First-principles data

We ran GGA-PBEsol on a hexagonal AgPtSr₂As₂(112̄0) slab [P6̄m2, no. 187] (6.5 Å film) and found that its surface energy is 1.00 J/m2.

When an orthorhombic CuSrBaO₃(100) slab [Pmmn, no. 59] (7.4 Å film) is calculated with GGA-PBE, the surface energy is 0.94 J/m2.

We ran GGA-PBEsol on a tetragonal MgLaSi(110) slab [I4₁md, no. 109] (7.7 Å film) (remark: doubtful: it includes the strain energy of another functional's geometry) and found that its surface energy is 1.05 J/m2.

When the (001) surface of LaNbO4 [I41/a] (11.5 Å film) is calculated with SCAN (remark: doubtful: it includes the strain energy of another functional's geometry), the surface energy is 0.81 J/m2.

When a tetragonal ordered Zr₀.₂Ti₀.₈N(001) slab [I4/m, no. 87] (6.5 Å film) is calculated with PET-OMAD-S (machine-learned potential), the surface energy is 1.30 J/m2.

Experiment gives GaAs (zinc-blende, F-43m) a surface energy of 0.86 J/m² ((110) face). We ran PET-MAD-S 1.6 (machine-learned potential) on a wurtzite GaAs(112̄0) slab [P6₃mc, no. 186] (8.0 Å film) and found that its surface energy is 0.60 J/m2.

We ran GGA-PBE on a tetragonal CoTa₂(101) slab [I4/mcm, no. 140] (3.9 Å film) and found that its surface energy is 2.74 J/m2.

When a tetragonal ordered Cd₀.₅Zn₀.₅Te(110) slab [I4̄2d, no. 122] (4.4 Å film) is calculated with PET-OMat-S (machine-learned potential), the surface energy is 0.17 J/m2.

When an orthorhombic PbGeO₄(010) slab [Cmmm, no. 65] (3.4 Å film) is calculated with SevenNet-0 (machine-learned potential), the surface energy is 0.93 J/m2.

We ran GGA-PBEsol on a trigonal YLaO₃(112̄0) slab [P3m1, no. 156] (7.6 Å film) and found that its surface energy is 1.15 J/m2.

We ran DFT-LDA on the (110) surface of zinc-blende InSb [F-43m] (9.4 Å film) (remark: doubtful: it includes the strain energy of another functional's geometry) and found that its surface energy is 0.50 J/m2.

We ran GGA-PBE on a monoclinic Nb₂Ta₂HfC₅(010) slab [Cm, no. 8] (8.9 Å film) (remark: doubtful: it includes the strain energy of another functional's geometry) and found that its surface energy is 1.58 J/m2.

When an orthorhombic AlGaScN₃(010) slab [Imm2, no. 44] (4.4 Å film) is calculated with GGA-PBE, the surface energy is 0.87 J/m2.

When a tetragonal Cr₂BaAs₂(101) slab [I4/mmm, no. 139] (7.8 Å film) is calculated with GGA-PBE (remark: not the ground state), the surface energy is 0.85 J/m2.

We ran GGA-PBEsol on the (100) surface of Te8S [C2] (14.7 Å film) and found that its surface energy is 0.21 J/m2.

We ran PET-OMat-S (machine-learned potential) on an orthorhombic Ta₂HfC₃(001) slab [Immm, no. 71] (9.6 Å film) and found that its surface energy is 3.35 J/m2.

Experimentally, Ag (Fm-3m) has a mean surface energy of 1.13 J/m². When a 4H-Ag(0001) slab (4.7 Å film) is calculated with DFT-LDA (remark: doubtful: the k-mesh, or the interpolation on it, may be too coarse), the surface energy is 1.15 J/m2.

We ran RPBE on a trigonal AlGaNP(112̄0) slab [P3m1, no. 156] (8.9 Å film) (remark: doubtful: it includes the strain energy of another functional's geometry) and found that its surface energy is 0.34 J/m2.

When a trigonal Nb₂TaC₃(101̄0) slab [P3̄m1, no. 164] (10.9 Å film) is calculated with GGA-PBEsol, the surface energy is 3.51 J/m2.

When the (010) surface of TaNbAl6 [C2/m] (7.7 Å film) is calculated with GGA-PBEsol, the surface energy is 2.19 J/m2.

When a monoclinic SnGe₂STe₂(010) slab [Cm, no. 8] (4.2 Å film) is calculated with PET-MAD-S 1.6 (machine-learned potential), the surface energy is 0.22 J/m2.

When an orthorhombic PdPtFe₂(110) slab [Pmmm, no. 47] (4.3 Å film) is calculated with PET-OMat-S (machine-learned potential), the surface energy is 1.64 J/m2.

We ran PET-MAD-S 1.6 (machine-learned potential) on a rhombohedral CdSnTe₂(112̄0) slab [R3̄m, no. 166] (8.7 Å film) and found that its surface energy is 0.18 J/m2.

Experiment gives Ti (P63/mmc) a mean surface energy of 1.7 J/m². We ran SCAN on an alpha-Ti(0001) slab (13.9 Å film) (remark: doubtful: it includes the strain energy of another functional's geometry) and found that its surface energy is 2.19 J/m2.

When a yellow-phase PbRbI₃(010) slab (9.5 Å film) is calculated with PET-OMat-S (machine-learned potential), the surface energy is 0.11 J/m2.

We ran GGA-PBE on a tetragonal GaMnNi₂(100) slab [I4/mmm, no. 139] (5.6 Å film) (remark: doubtful: it includes the strain energy of another functional's geometry) and found that its surface energy is 1.73 J/m2.

We ran PET-OMAD-S (machine-learned potential) on the (001) surface of MnP-type CrP [Pnma] (11.8 Å film) and found that its surface energy is 2.48 J/m2.

We ran DFT-LDA on a hexagonal BiNa₃(0001) slab [P6₃/mmc, no. 194] (9.6 Å film) and found that its surface energy is 0.35 J/m2.

In the lab, TiO2 (anatase, I41/amd) shows a mean surface energy of 0.7 J/m². We ran GGA-PBEsol on the (110) surface of anatase TiO2 [I41/amd] (6.7 Å film) and found that its surface energy is 1.39 J/m2.

When a NiAs-type NiTe(101̄0) slab (3.4 Å film) is calculated with WC, the surface energy is 0.78 J/m2.

When the (001) surface of rock-salt PbTe [Fm-3m] (12.9 Å film) is calculated with PW91 (remark: doubtful: it includes the strain energy of another functional's geometry), the surface energy is 0.20 J/m2.

We ran PBE+D3(BJ) on an orthorhombic Rb₂S₃(100) slab [Cmc2₁, no. 36] (11.3 Å film) (remark: doubtful: it includes the strain energy of another functional's geometry) and found that its surface energy is 0.39 J/m2.